Calculated properties

Ce3O6V (R-3, No. 148) was studied in DFT (r2SCAN), where its shear modulus equals 42 GPa and its Young's modulus equals 112 GPa. Within hybrid DFT (HSE06), Ga2Mn3O8 (C2/m, No. 12) (temperature: 300) (remark: without scattering by spins) is found to have a lattice thermal conductivity in its best direction at 300 K by the Boltzmann equation in HSE06 of 33.94 W/(m K), a mean lattice thermal conductivity with one isotope of each element at 300 K by the Boltzmann equation in HSE06 of 18.43 W/(m K), a lattice thermal conductivity along a at 300 K by the Boltzmann equation in HSE06 of 7.61 W/(m K), a lattice thermal conductivity along b at 300 K by the Boltzmann equation in HSE06 of 33.94 W/(m K) and a lattice thermal conductivity along c at 300 K by the Boltzmann equation in HSE06 of 10.41 W/(m K).